DFT results

TaCuGa (Amm2)
functional: r2SCAN
4p-projected electron count per Ga site in the occupied bands: 2.5
occupied Ga 4p band center relative to the Fermi level: -4.06 eV

Mg$_3$Rh$_2$Pd (Cmmm)
functional: r2SCAN
4d-projected electron count per Rh site in the occupied bands: 8.9
occupied Rh 4d band center relative to the Fermi level: -1.71 eV
4d-projected electron count per Pd site in the occupied bands: 9.6
occupied Pd 4d band center relative to the Fermi level: -2.94 eV

CaSc$_3$Fe (Pm-3m)
functional: r2SCAN
3d-projected electron count per Sc site in the occupied bands: 1.9
occupied Sc 3d band center relative to the Fermi level: -1.41 eV
3d-projected electron count per Fe site in the occupied bands: 7.1
occupied Fe 3d band center relative to the Fermi level: -1.78 eV

C$_{19}$H$_{12}$INO (P2$_1$)
functional: r2SCAN+rVV10
2p-projected electron count per N site in the occupied bands: 2.4
occupied N 2p band center relative to the valence band maximum: -6.85 eV
5p-projected electron count per I site in the occupied bands: 4.9
occupied I 5p band center relative to the valence band maximum: -1.73 eV

Li$_2$AuSn$_2$ (I4$_1$/amd)
functional: r2SCAN
5d-projected electron count per Au site in the occupied bands: 9.7
occupied Au 5d band center relative to the Fermi level: -4.95 eV
5s-projected electron count per Sn site in the occupied bands: 1.5
occupied Sn 5s band center relative to the Fermi level: -7.28 eV
5p-projected electron count per Sn site in the occupied bands: 3.1
occupied Sn 5p band center relative to the Fermi level: -2.66 eV

CrSbO4 (I41md)
functional: r2SCAN+U
2p-projected electron count per O site in the occupied bands: 5.0
occupied O 2p band center relative to the valence band maximum: -3.83 eV

WPt$_{12}$In$_3$ (P4/mmm)
functional: r2SCAN
5p-projected electron count per In site in the occupied bands: 2.1
occupied In 5p band center relative to the Fermi level: -4.79 eV

MgZr$_3$C (Cmcm)
functional: r2SCAN
4d-projected electron count per Zr site in the occupied bands: 3.1
occupied Zr 4d band center relative to the Fermi level: -1.63 eV
2p-projected electron count per C site in the occupied bands: 3.3
occupied C 2p band center relative to the Fermi level: -3.11 eV